Computed values

DFT-HSE06 predicts that the (100) surface of Ir3Zn7 (space group C2/m) (20.0 Å film) has a mean density of states in a window of roughly ±0.2 eV centred on E_F of 0.241 states/eV per atom.
r2SCAN+rVV10 predicts that a Hg2CdSeO6(001) slab (space group P-1, triclinic) (slab thickness = 13.9 Å) has an E_surf of 0.45 J/m^2.
PET-MAD-S 1.6 (machine-learned potential) gives an AlZn3Ca(100) slab (space group I4mm, tetragonal) (slab thickness = 4.2 Å) an E_surf of 1.03 J/m^2.
DFT-PBEsol predicts that a neutral Pb-on-P antisite in PbGeP2O8 (space group C2/c, monoclinic) (supercell size: 48 atoms) has a net magnetic moment of the simulation cell (spin only) of 1 μB and a largest atomic spin magnetic moment of 0.309 μB.
MACE-MPA-0 (machine-learned potential) predicts that ordered Ta0.5Nb0.5P2 (space group P-1, triclinic) has a cell volume per atom of 15.9 Å3/atom.
DFT-r2SCAN gives a neutral Ge-on-Mn antisite in post-perovskite MnGeO3 (supercell size: 30 atoms) (remark: not the ground state) a net magnetic moment of the simulation cell (spin only) of 25 μB and a largest atomic spin magnetic moment of 4.551 μB.
DFT-HSE06 gives Ge substituting for O in CuO (space group P42/mmc) (1 in 16) a substitution energy of 1.53 eV.
PBEsol+DMFT gives NiPtBi2O8 (space group P2/m) a largest persistent d-electron local moment in the paramagnet of 1.754 μB and a maximum short-time (τ = 0) d-shell moment of 1.834 μB.
DFT (LDA) predicts that an In dopant on a Cd site (site 1 of 3) in ZnCd3Se2Te2 (space group Pmm2, orthorhombic) (substituted fraction x = 1/12) (remark: doubtful: it includes the strain energy of another functional's geometry) has a substitution energy of 0.81 eV.
DFT-HSE06 predicts that a ZnCd2PbSe4(010) slab (space group Cm, monoclinic) (slab thickness = 4.2 Å) has a calculated direct gap E_g,dir of 3.224 eV.
HISS predicts that W2Ta5Ti5 (space group C2/m, monoclinic) has a mean density of states in a window of roughly ±0.4 eV centred on E_F of 0.899 states/eV per atom.
DFT-r2SCAN gives a neutral Sn interstitial in MgRu2Sn2 (space group P4/mbm) (30-atom cell) a mean density of states in a window of roughly ±0.4 eV centred on E_F of 0.421 states/eV per atom.
DFT-r2SCAN predicts that Cd2ZnBe2SSe4 (space group Cm, monoclinic) has a cell volume per atom of 21.9 Å3/atom.
DFT-PBEsol predicts that Ag3Pt (space group R-3m, rhombohedral) has a cell volume per atom of 16.0 Å3/atom.
DFT-HSE06 predicts that a P dopant on a S site in InAgGeS4 (space group I-4, tetragonal) (substituted fraction x = 1/20) has a cell length a of 5.957 angstrom, a c of 9.995 angstrom, an average distance from the dopant site to its 3 nearest neighbors of 2.423 angstrom and a ΔV_atom/V_atom of 0.519 %.
r2SCAN+SOC gives a Li dopant on a Cu site in CuAgScY (space group P4mm, tetragonal) (substituted fraction x = 1/8) (remark: doubtful: it includes the strain energy of another functional's geometry) a substitution energy of 0.77 eV.